optB86b-vdW predicts that a (100)-oriented surface of NbWGe4 (space group C2/m) (12.5 Å film) has a density of states within about 0.2 eV of the Fermi energy of 0.586 states/eV per atom.